Simulation summary

1. initially bare Rh(100), after adsorbing 13.9 Cl per nm², reaction HCl(g) → Cl(surface) + 1/2 H2(g), 1.15 nm² cell: r2SCAN+rVV10 (remark: this method missed its lab check; a rebuilt layer, which a real surface needn't reach; its electronic state is in doubt; r2SCAN+rVV10's magnetism here may be an artefact) average reaction energy from zero to this coverage -0.72 eV
2. initially bare monoclinic WO3(001), after adsorbing 5.5 HCl per nm², reaction HCl(g) → HCl(surface, split or whole), 1.08 nm² cell: RPBE//r2SCAN+rVV10 (remark: not checked against measurements) average reaction energy from zero to this coverage -0.03 eV, mean differential reaction energy over the coverage step from 3.7 per nm² to this coverage -0.32 eV
3. S adsorbed on clean Ag(111), coverage 13.9 nm⁻², reaction 1/2 S2(g) → S(surface), 0.86 nm² cell: rev-vdW-DF2//r2SCAN+rVV10 (remark: r2SCAN+rVV10 missed its lab check; a rebuilt layer, which a real surface needn't reach) average reaction energy from zero to this coverage -0.96 eV, mean differential reaction energy over the coverage step from 10.4 per nm² to this coverage -0.63 eV
4. H-covered 4H-SiC(11-20) (bare starting surface, 18.6 H nm⁻²), reaction H(g) → H(surface), 1.07 nm² cell: RPBE//r2SCAN+rVV10 (remark: r2SCAN+rVV10 missed its lab check on metals; a rebuilt layer, which a real surface needn't reach) average reaction energy from zero to this coverage -3.14 eV
5. mixed H/Br-terminated Ge(111), made from the one-H-per-top-Ge-atom surface by replacing 4.8 H per nm² with Br, reaction H(surface) + 1/2 Br2(g) → Br(surface) + 1/2 H2(g), 1.25 nm² cell: HSE06//r2SCAN+rVV10 (remark: r2SCAN+rVV10 missed its lab check on metals) average reaction energy from zero to this coverage -1.16 eV
6. bare m-ZrO2(001) in a rearranged geometry after 1:2 exchange of oxygen for fluorine at 0.9 O sites/nm², reaction O(surface) + F2(g) → 2 F(surface) + 1/2 O2(g), 1.07 nm² cell: HSE06//r2SCAN+rVV10 (remark: not checked against measurements; a rebuilt layer, which a real surface needn't reach) average reaction energy from zero to this coverage -5.90 eV
7. hydroxylated (111) surface of MgO bearing 13.1 bridging OH groups per nm², following replacement of 13.1 of these groups per nm² with fluorine, reaction OH(surface) + HF(g) → F(surface) + H2O(g), 0.92 nm² cell: RPBE//r2SCAN+rVV10 (remark: not checked against measurements) average reaction energy from zero to this coverage -0.77 eV, mean differential reaction energy over the coverage step from 9.8 per nm² to this coverage -0.52 eV
8. Cl/Si0.5Ge0.5(100)-p(2×2) (buckled dimers) at 1.6 Cl nm⁻², from the clean surface, reaction 1/2 Cl2(g) → Cl(surface), 1.23 nm² cell: r2SCAN+rVV10 (remark: this method missed its lab check on metals; one random arrangement of the alloy) average reaction energy from zero to this coverage -2.57 eV
9. rearranged form of bare C54-TiSi2(001), after adsorbing 7.7 N per nm², reaction 1/2 N2(g) → N(surface), 1.57 nm² cell: RPBE//r2SCAN+rVV10 (remark: not checked against measurements; a rebuilt layer, which a real surface needn't reach) average reaction energy from zero to this coverage -0.95 eV, mean differential reaction energy over the coverage step from 5.1 per nm² to this coverage -0.85 eV
10. α-Al2O3(1-102) (initially bare) after replacement of 1.6 O/nm² with 2 Cl per O, reaction O(surface) + 2 HCl(g) → 2 Cl(surface) + H2O(g), 1.22 nm² cell: (RPA+rSE)@PBEsol//r2SCAN+rVV10 (remark: not checked against measurements; a rebuilt layer, which a real surface needn't reach) average reaction energy from zero to this coverage -1.09 eV
11. initially bare tetragonal SrTiO3(001), SrO-ended, after replacing 0.8 O per nm² by 2 Br each, reaction O(surface) + 2 HBr(g) → 2 Br(surface) + H2O(g), 1.21 nm² cell: r2SCAN+rVV10 (remark: not checked against measurements) average reaction energy from zero to this coverage -3.92 eV
12. GaAs(110) surface carrying 17.7 adsorbed hydrogen atoms per nm², with no adsorbates beforehand, reaction H(g) → H(surface), 1.35 nm² cell: HSE06//r2SCAN+rVV10 (remark: r2SCAN+rVV10 missed its lab check on metals; a rebuilt layer, which a real surface needn't reach) average reaction energy from zero to this coverage -2.15 eV